Computed values

Cu on Si's site in Si2N2O in Cmc21 (charge +1, spin 2, about C1 symmetry, nucleus: Si with 1 O at 1.61 Å and 3 N at 1.71 to 1.74 Å, 3.19 Å from the atom with the most spin) was studied in PBEsol on HSE06 geometries (remark: the isotropic part lacks core polarization), where its isotropic part of the ²⁹Si hyperfine tensor equals 5.50 MHz and its ²⁹Si anisotropic hyperfine parameter b (with A∥ = a + 2b) equals 0.19 MHz.
Within ωB97M-V//ωB97X-D3(BJ), gaseous MgHCl (name: chlorohydridomagnesium) is found to have a Mg 3s weight in the excess-electron MO of the relaxed anion of 45 %, a H 1s weight in the excess-electron MO of the relaxed anion of 16 %, a Cl 3p weight in the excess-electron MO of the relaxed anion of 4 %, an excess-electron orbital weight outside the occupied free-atom shells (relaxed anion) of 34 % and an rms radius of the added electron's orbital at the anion equilibrium geometry of 2.5 Å.
Tetrakis(dimethylamido)hafnium adsorbed on a full inhibitor layer of acetic acid (bound by AcOH + OH* → C2H3O2* + H2O; 5.4 per nm²), less one molecule per cell, on amorphous Al2O3 surface with an OH density of 7.2 nm⁻² (cell footprint 1.11 nm², gas pressure set to 10 Pa) was studied in transition-state theory on ωB97M-V//r2SCAN+rVV10 (remark: not checked against measurements; one patch of a glass that a learned potential made; the reference layer relaxed to a lower form; the slab has a lower form; with estimated vibrations), where its common logarithm of the fraction of sites occupied by the intact molecule at equilibrium at 250 °C, disregarding reactions equals -9.1.
Within transition-state theory on r2SCAN+rVV10, (cyclopentadienyl)tris(dimethylamido)hafnium adsorbed on pristine TiN(100) (simulation cell cross-section 1.16 nm²) (remark: not checked against measurements; crowded by its periodic images) is found to have an Arrhenius activation energy of molecular desorption at 250 °C of 2.00 eV, a log10 of the attempt frequency for molecular desorption in s⁻¹ at 250 °C of 23.2, a log10 of the molecular desorption rate constant in s⁻¹ at 150 °C of -0.7, a log10 of the molecular desorption rate constant in s⁻¹ at 250 °C of 3.9, a log10 of the molecular desorption rate constant in s⁻¹ at 350 °C of 7.0 and a log10 of the molecular desorption rate constant in s⁻¹ at 450 °C of 9.2.